DFT results

Task: estimate the r2SCAN+U result for Al2RuVO6 [R32, rhombohedral].
Answer: computed least direct gap 0.67 eV

Task: estimate the r2SCAN result for LaPd6Si3 [P63/m].
Answer: density 8.59 g/cm³, energy above competing phases 28 meV/atom, cohesive energy 5.04 eV/atom and states at Fermi level 0.50 per eV per atom

Q: What does r2SCAN+U give for a (201)-oriented Mg4NiMn3O8 surface [C222, orthorhombic]?
A: The surface energy is 1.82 J/m2.

Task: estimate the r2SCAN result for MgHfMn2 [Cm, monoclinic].
Answer: energy of formation 0.00 eV/atom

Task: estimate the r2SCAN+U result for CrGe2O6 [P42/mnm, tetragonal].
Answer: volume 9.4 Å³/atom

Task: estimate the r2SCAN+rVV10 result for Mg5Se3S2 [P-1].
Answer: energy of formation -1.55 eV/atom

Task: estimate the r2SCAN+D4 result for Bi2ZnTiO6 [P312, trigonal].
Answer: net moment 0.00 μB/atom

Task: estimate the r2SCAN result for MnZrGeN3 [C2] (remark: the magnetic order is undecided).
Answer: net moment 0.10 μB/atom

Q: What does r2SCAN with spin-orbit coupling in second variation give for Co5Al4Si [P4/mmm, tetragonal]?
A: The orbital moment of the most magnetic atom in r2SCAN is 0.015 μB.

Task: estimate the r2SCAN result for BaCa2O3 [P2/m, monoclinic].
Answer: net moment 0.00 μB/atom

Q: What does r2SCAN+rVV10 give for Fe2SeS2 [C2/c, monoclinic]?
A: The largest atomic moment is 3.54 μB, the magnetisation is 0.29 T and the size of the spin polarisation at Fermi level is 38 %.

Q: What does r2SCAN give for Co8Si [I4/mmm, tetragonal]?
A: The volume is 10.9 Å³/atom.